Calculated properties

ωB97M-V//ωB97X-D3(BJ) gives gaseous Rh(PH2)Cl2 (remark: the singlet is spin-contaminated, so the true gap may be twice this) an E(singlet) − E(triplet) of 15.2 kJ/mol.